Simulation summary

Pb2GeSSe2 (Imm2) was studied in r2SCAN meta-GGA, where its mean electron effective mass equals 0.16 electron masses. Within HSE06 hybrid DFT, AlIn2LaO6 (R-3) is found to have a volume of 13.8 Å³ per atom. In experiments on InSe (phase not stated), the formation enthalpy is -118 kJ/mol (298.15 K). Within rVV10, rock-salt InSe (Fm-3m) is found to have a formation energy of -0.45 eV per atom. As4BeCdSi2 (I-4) was studied in PET-OMAD-S (machine-learned potential), where its elastic constant C44 equals 52.19 GPa, its Poisson's ratio (Hill average) equals 0.264, its longitudinal speed of sound in a polycrystal equals 5.144 km/s, its transverse speed of sound in a polycrystal equals 2.912 km/s and its elastic Debye temperature equals 348.5 K. ordered LaSn0.25Ge0.75 (Cm) was studied in SevenNet-l3i5 (machine-learned potential), where its transverse speed of sound in a polycrystal equals 1.807 km/s and its elastic Debye temperature equals 197.5 K. HfInNZr (P-3m1) was studied in mBEEF, where its volume equals 16.8 Å³ per atom. P2Ru3Ti2 (R3m) was studied in WC, where its computed smallest direct gap equals 0.855 eV. InMgYZn2 (F222) was studied in r2SCAN meta-GGA, where its lattice constant a equals 6.004 Å, its lattice constant b equals 6.035 Å, its lattice constant c equals 11.48 Å, its density equals 5.730 g/cm³, its mean distance to the nearest neighbour equals 2.674 Å and its mean distance from Y to its 16 nearest neighbours equals 3.402 Å. ordered K2Sr2As0.5P0.5Bi (I4mm) was studied in MACE-MPA-0+D3(BJ) (machine-learned potential), where its bulk modulus equals 19 GPa. Within HISS, Ag2CuPd3 (P-3m1) is found to have a volume of 15.5 Å³ per atom. marcasite-type IrN2 was studied in SCAN+rVV10, where its computed band gap equals 0.00 eV. Within r2SCAN meta-GGA, InIrY2 (P4/mmm) is found to have a formation energy of -0.77 eV per atom. Ga6S2Sb3Se (C2/m) was studied in HISS, where its density of states within about 0.4 eV of the Fermi level equals 0.289 states/eV per atom. F6MoSr (R-3) was studied in DFT (PBEsol), where its elastic constant C13 equals 39.55 GPa, its elastic constant C33 equals 51.14 GPa, its elastic constant C44 equals 41.69 GPa, its largest spin moment on one atom equals 1.234 μB, its Poisson's ratio (Hill average) equals 0.317 and its longitudinal speed of sound in a polycrystal equals 4.696 km/s. CHf4N (Cmmm) was studied in r2SCAN meta-GGA, where its resistivity at 300 K equals 23.4 μΩ cm. Within HSE06+D3(BJ), VWSe3Te (P3m1) is found to have a formation energy of -0.62 eV per atom. Within HSE12, VWRhNi (Pmmm) (on the lattice of VWRhPt) (remark: doubtful; without LO-TO splitting) is found to have a highest zone-center phonon frequency of 262 cm⁻¹. ordered Cd0.5Hg0.25Zn0.25Se0.75S0.25 (Pmm2) (under biaxial strain of -1.2% in the (001) plane) was studied in r2SCAN meta-GGA, where its energy relative to the unstrained cell equals 1.217 meV/atom and its mean in-plane stress, positive in tension equals -0.625 GPa. NRuW (P2/m) was studied in r2SCAN meta-GGA, where its density equals 14.36 g/cm³, its mean distance to the nearest neighbour equals 2.121 Å, its lattice constant a equals 4.956 Å, its lattice constant b equals 2.845 Å, its lattice constant c equals 5.138 Å and its β of the conventional cell equals 107.4 °. BaHfO6PbZr (Cm) was studied in HSE06+BSE, where its refractive index at 589 nm with excitons equals 2.406. Within PET-MAD-S 1.6+D3(BJ) (machine-learned potential), Cl6CsGeTl (P312) is found to have a volume of 34.7 Å³ per atom. Within HSE06 hybrid DFT, GaB2NAs2 (P3m1) is found to have a computed band gap of 0.86 eV. Within PET-OMAD-S (machine-learned potential), NP3Zr4 (Pm-3m) is found to have an elastic Debye temperature of 448.2 K. Within DFT (PBEsol), B20 PtAl (P213) is found to have a volume of 14.4 Å³ per atom. Ga2N4SiSr (I-42m) was studied in PET-MAD-S 1.6 (machine-learned potential), where its formation energy equals -0.84 eV per atom. AlC2Nb2Ti (P3m1) was studied in LAK, where its density of states within about 0.4 eV of the Fermi level equals 0.327 states/eV per atom. MgO6Zn5 (P31m) was studied in HSE06 hybrid DFT, where its computed band gap equals 2.92 eV. Sb2Sc3Se (P-3m1) (at the lattice parameters of Y3Sb2Se) was studied in r2SCAN meta-GGA, where its resistivity times mean free path, ρλ (along c) equals 25.40 10⁻¹⁶ Ω m². CdPb3Sn2Te6 (Amm2) was studied in rSCAN (remark: doubtful: it includes the strain energy of another functional's geometry), where its formation energy equals -0.39 eV per atom. Within vdW-DF3-opt1, NiAs-type SeTi is found to have a density of states within about 0.2 eV of the Fermi level of 0.593 states/eV per atom and a mean Fermi velocity of 2.425 10⁵ m/s. Mn3SiTa2 (R-3m) was studied in HSE06 hybrid DFT (remark: doubtful), where its shear modulus (Hill average) equals 111.5 GPa, its Young's modulus (Hill average) equals 265.2 GPa, its elastic constant C11 equals 279.9 GPa, its elastic constant C12 equals 56.93 GPa, its elastic constant C13 equals 72.60 GPa and its elastic constant C33 equals 323.3 GPa. ordered Ga0.75Al0.25As0.5Sb0.5 (R3m) was studied in r2SCAN meta-GGA, where its formation energy equals -0.32 eV per atom.